Calculated properties

SevenNet-0 (machine-learned potential) predicts that aluminum niobate (Pnc2, orthorhombic) (+1.6% axial strain in the [100] direction) (remark: without LO-TO splitting) has a top zone-centre optical mode of 823 cm^-1.
r2SCAN+D4 predicts that In3Al2As5 (I-4m2) (on the lattice of In3Al2P5) has a computed band-gap energy of 1.33 eV.
DFT (PBEsol) predicts that Pb2PtSeS2 (C2/c) has a ΔH$_f$ of -0.33 eV per atom.
HSE06 hybrid DFT gives Sn2Se2S (Pm) (remark: doubtful: it includes the strain energy of another functional's geometry) a ΔH$_f$ of -0.30 eV per atom.
HSE06 hybrid DFT gives LuCu$_4$In (F$\bar{4}$3m, cubic) (+2.4% isotropic strain within the (001) plane) a V/N of 15.9 Å3/atom.
DFT (PBEsol) predicts that BaMn2PAs (I4mm) has a second-order elastic constant C$_{13}$ of 64.29 GPa, a second-order elastic constant C$_{33}$ of 116.2 GPa, a second-order elastic constant C$_{44}$ of 55.21 GPa, a max. atomic spin moment m$_s$ of 1.569 Bohr magnetons, a Hill-averaged Poisson ratio of 0.267 and a polycrystalline longitudinal sound velocity of 4.908 km s⁻¹.
r2SCAN meta-GGA gives Hf2PbAs3 (P-4m2) a V/N of 20.9 Å3/atom.
DFT (PBEsol) gives YCuS$_2$ (P3m1, trigonal) a second-order elastic constant C$_{13}$ of 51.39 GPa, a second-order elastic constant C$_{33}$ of 154.1 GPa, a second-order elastic constant C$_{44}$ of 26.39 GPa, a Hill-averaged Poisson ratio of 0.306, a polycrystalline longitudinal sound velocity of 5.396 km s⁻¹ and an isotropic aggregate V$_S$ of 2.851 km s⁻¹.